{"formula": "Cs2PO4", "sg": "P21/m, #11", "xc": "r²SCAN+rVV10", "nearest neighbours (P–O) [Å]": 1.52, "nearest neighbours (Cs–O) [Å]": 2.94}